Simulation summary

LiMnO(SO4) [P-1], element: Li by r2SCAN+U → computed band gap with all the Li removed 0.41 eV
LiCuVF7 [C2] by r2SCAN+U → computed band gap with all the Li removed 0.92 eV
LiMgFeF6 [P-42_1m], element: Li by r2SCAN+U → computed band gap with all the Li removed 0.00 eV
high-pressure LiCoPO4 by r2SCAN+U → computed band gap with all the Li removed 1.39 eV